First-principles data

Task: estimate the HSE06, as a correction to r2SCAN result for a (0001)-oriented surface of Nb2Ba4O9 (space group P6_3/m, hexagonal).
Answer: HSE06 electron affinity -1.06 eV and ionisation energy (IE) of the most stable crystal face calculated with HSE06 4.16 eV

Q: What does HSE06, as a correction to r2SCAN give for a (110)-oriented surface of V2AgTlO6 (space group C2/c, monoclinic)?
A: The HSE06 electron affinity is 4.22 eV and the HSE06 depth of the valence band maximum below the vacuum level is 8.12 eV.

Q: What does HSE06, as a correction to r2SCAN give for the (11-20) surface of Zn2Ga2O5 (space group R3m)?
A: The HSE06 electron affinity is 4.03 eV and the HSE06 depth of the valence band maximum below the vacuum level is 7.01 eV.

Task: estimate the HSE06, as a correction to r2SCAN result for the (010) surface of InTaO4 (space group C2/c).
Answer: HSE06 electron affinity 4.21 eV and HSE06 depth of the valence band maximum below the vacuum level 8.79 eV

Q: What does HSE06, as a correction to r2SCAN give for the (21-34) surface of Dy3CrO6 (space group R-3) (remark: 4f levels left out)?
A: The HSE06 electron affinity is 0.58 eV and the HSE06 depth of the valence band maximum below the vacuum level is 5.38 eV.

Task: estimate the HSE06, as a correction to r2SCAN result for the (001) surface of Hg3Mo2O9 (space group P21/m) (remark: from the mean of two unlike faces).
Answer: HSE06 electron affinity 3.42 eV and HSE06 depth of the valence band maximum below the vacuum level 7.10 eV

Q: What does HSE06, as a correction to r2SCAN give for a (010)-oriented surface of orthorhombic GaLiSe2?
A: The HSE06 electron affinity is 3.39 eV and the ionisation energy (IE) of the most stable crystal face calculated with HSE06 is 6.60 eV.

Task: estimate the HSE06, as a correction to r2SCAN result for a (101)-oriented surface of Mo2Zn3O9 (space group P2_1/m, monoclinic) (remark: about 1.2 eV more on a face of like energy).
Answer: HSE06 electron affinity 3.25 eV and HSE06 depth of the valence band maximum below the vacuum level 8.05 eV

Q: What does HSE06, as a correction to r2SCAN give for a (110)-oriented surface of CrCaO3 (space group Pnma, orthorhombic)?
A: The HSE06 electron affinity is 4.20 eV and the HSE06 depth of the valence band maximum below the vacuum level is 6.32 eV.

Task: estimate the HSE06, as a correction to r2SCAN result for a (110)-oriented surface of InLiSi2O6 clinopyroxene.
Answer: HSE06 electron affinity 2.98 eV and ionisation energy (IE) of the most stable crystal face calculated with HSE06 8.66 eV

Q: What does HSE06, as a correction to r2SCAN give for a (010)-oriented surface of M-type TaGdO4 (space group C2/c, monoclinic)?
A: The HSE06 electron affinity is 2.72 eV and the HSE06 depth of the valence band maximum below the vacuum level is 8.45 eV.